First-principles data

At the GGA-PBEsol level, CSi3 [P-6m2, no. 187] (+1.5% biaxial strain parallel to (0001)) shows a V/N of 14.8 Å³/atom.
According to r2SCAN+D4, rock-salt ZnO [Fm-3m] has a theoretical band-gap energy of 1.61 eV. Experiment gives ZnO (phase not stated) a band gap of 3.2 eV (probably optical gap).
At the r²SCAN level, AlGaSe3 [R32, no. 155] shows an electron band mass of 0.06 m₀.
At the PET-MAD-S 1.6 (machine-learned potential) level, AlGa3N4 [I-42m, no. 121] (+2.4% biaxial strain parallel to (001)) shows a strain energy per atom of 10.47 meV atom⁻¹ and a half-trace of the in-plane stress tensor (compression negative) of 6.121 GPa.
At the r2SCAN+D3(BJ) level, SnHgAsSb [R3m, no. 160] shows a V/N of 31.3 Å³/atom.
According to LDA, Ga3BP4 [P-4m2] (remark: without LO-TO splitting) has a top zone-centre optical mode of 641 cm-1.
At the r2SCAN+rVV10 level, Cs2Na2Mg4SbAs3 [I4mm] shows a hole conductivity effective mass (directional harmonic mean) of 0.583 m₀.
According to GGA-PBEsol, MoYN3 [Cmcm, no. 63] (remark: without LO-TO splitting) has a top zone-centre optical mode of 922 cm-1.